Simulation summary

MgAgF4 [P2_1/c], neutral Ag vacancy (V_Ag), calculated in a cell of 24 atoms / DFT (PBEsol) (remark: doubtful: the average over energy may be far from the value at the Fermi level itself, and can even change the other way) / DOS within ~0.4 eV of EF 0.328 states/eV per atom
Ca3Ag3AsP2 [P-6] / DFT (PBEsol) (remark: doubtful) / ε∞ (isotropic average) 20.03 / orientationally averaged refractive index in the long-wavelength limit 4.475
BaPt4In6 [P-6m2], Pb incorporated on the In sublattice (Pb_In) (12-fold site), 1 of 18 replaced / DFT (PBEsol) / energy of substitution 0.5 eV
AgRu(11-20) surface [R-3m], 9.5-Å-thick slab / DFT (PBEsol) / calculated E_gap 0.0 eV
RuCoNi2Si8 [Fmmm], Al incorporated on the Ni sublattice (Al_Ni), 1 of 4 replaced / r2SCAN+SOC / DOS within ~0.4 eV of EF 0.201 states/eV per atom
BaBiS2F(101) surface [P4/nmm], 11.8-Å-thick slab / DFT-LDA (remark: doubtful: it includes the strain energy of another functional's geometry) / surface energy γ 0.7 J m-2
La8IrPt5 [I-4], Hf substituting for La (next to 3 Pt), 12.5% Hf / rVV10 / DOS within ~0.4 eV of EF 0.816 states/eV per atom
CaYIr(110) surface [F-43m], 7.1-Å-thick slab / r2SCAN meta-GGA / ionization energy 3.1 eV
NbRh(110) surface [Pmma], 3.7-Å-thick slab / HSEsol / WF 3.9 eV
ScNb2Rh9 [P4/mmm], Pt incorporated on the Rh sublattice (Pt_Rh) (site 4 of 4), 2.78% Pt substitution / r2SCAN+SOC / DOS within ~0.4 eV of EF 0.737 states/eV per atom
ZrTa2AlC2 [P63/mmc], Nb substituting for Zr, 1 in 8 / DFT (PBEsol) / DOS within ~0.4 eV of EF 0.289 states/eV per atom
SrCuGe [I41md], (110) surface, 12.1 Å film / r2SCAN meta-GGA / mean nearest-neighbour (NN) spacing 2.657 Å / slab thickness between the outermost nuclei 10.72 Å / shortest nearest-neighbor distance 2.319 Å